{"compound": "Zr2Co6B", "space_group": "Fm-3m, no. 225", "system": "(110) slab", "method": "DFT-r2SCAN", "surface energy [J m⁻²]": 2.7}
{"compound": "InV3O9", "space_group": "C2/m", "system": "(110) surface", "method": "r2SCAN+rVV10", "surface energy [J m⁻²]": 0.8}
{"compound": "Rb4SnO4", "space_group": "P212121, no. 19", "method": "r2SCAN, from the elastic constants", "vL (polycrystal) [km s⁻¹]": 3.25, "transverse elastic wave velocity vt of the polycrystalline material [km s⁻¹]": 1.68, "Debye temperature θD calculated from elastic constants [K]": 197}
{"compound": "ordered Ge0.2Si0.8C", "space_group": "I-4, no. 82", "method": "DFT-r2SCAN", "shear modulus μ [GPa]": 194, "Young modulus [GPa]": 450}
{"compound": "Cs2MgHg2Te4", "space_group": "C2/c", "method": "r2SCAN+rVV10", "E_f [eV/atom]": -0.8}
{"compound": "Ti2Ge2N5", "space_group": "P-3m1", "method": "DFT-r2SCAN", "ω_log (r2SCAN) [meV]": 30.5, "r2SCAN London penetration depth λL in the clean limit [nm]": 87, "clean-limit coherence length (r2SCAN) [nm]": 65, "r2SCAN superconducting gap anisotropy on the Fermi surface [%]": 23, "λ⟨ω²⟩ (r2SCAN) [meV²]": 958}
{"compound": "SnO2", "space_group": "Pbcn, no. 60", "method": "DFT-r2SCAN", "maximum acousto-optic figure of merit M2 for longitudinal waves [10⁻¹⁵ s³/kg]": 3.90, "largest Brillouin scattering figure of merit n⁷p²/ρv [10⁻⁹ m² s/kg]": 165.7, "pressure coefficient of the mean refractive index [10⁻³ per GPa]": -4.89, "maximum stress-optic constant C [per TPa]": 5.62}
{"compound": "MoO3", "space_group": "Pbcn, no. 60", "system": "(100) slab", "method": "DFT-r2SCAN", "surface energy [J m⁻²]": 0.6}